Calculated properties

Calculations on Al3PAs2 [P3m1] with PBE+D3 yield a harmonic average of the effective mass of holes over crystal directions of 0.270 m_e.

With PBE, we obtain for BaTaO3 [Pm-3m] a volume of 14.0 Å³ per atom.

With MACE-MPA-0 (machine-learned potential), we obtain for YLuO3 [P3m1] a Voigt–Reuss–Hill shear modulus of 49.00 GPa, a polycrystalline Young's modulus (Hill) of 133.0 GPa, a single-crystal elastic constant C11 of 263.8 GPa, a single-crystal elastic constant C12 of 148.3 GPa, a single-crystal elastic constant C13 of 104.1 GPa and a single-crystal elastic constant C33 of 191.9 GPa.

Calculations on ordered In0.5Ga0.5As [R-3m] (ε_biax = -1.6% in the (0001) plane) with PBE yield a volume of 21.4 Å³ per atom.

Calculations on SrMg2N2 [P4mm] (ε_[100] = -1.5%, uniaxial) with PBEsol yield a lowest optical phonon frequency at Γ (imaginary shown as negative) of 58.83 1/cm, a mean clamped-ion dielectric constant of 5.655 and an isotropically averaged refractive index n(λ → ∞) of 2.378.

Calculations on TiPtS4 [P2/m] with PBE+D3(BJ) yield an enthalpy of formation of -0.85 eV/atom.

Calculations on AgNaNiF4 [I4mm] with vdW-DF-cx yield a maximum spin magnetic moment on a single atom of 1.675 μB.

Calculations on ordered PtGe0.5Si0.5 [Pmn2_1] (ε_biax = -1% in the (010) plane) with PBEsol yield an electronic DOS in a window of about ±0.2 eV centered on the Fermi energy of 0.244 states/eV per atom.

With SevenNet-0 (machine-learned potential), we obtain for In2Sc3Al3N8 [Cm] a K_0 of 155 GPa.

Calculations on Y2InGaO6 [P-6m2] with PBE yield a calculated lowest direct band-gap energy E_dir of 2.472 eV.

Calculations on ordered ZnS0.5Se0.5 [P-4m2] (under biaxial strain of +2% in the (001) plane, other dimensions fixed) with PBE yield an elastic strain energy of 6.656 meV atom⁻¹ and a direction-averaged in-plane stress σ_ip (positive for tension) of 2.549 GPa.

With PBEsol, we obtain for NbTiN2 [P4/mmm] a mass density of 7.040 g/cm3, an avg. NN distance r_NN of 2.149 Å, a unit-cell parameter a of 3.044 Å, a unit-cell edge length c of 4.298 Å and an average Nb-site bond length (6 nearest neighbors) of 2.151 Å.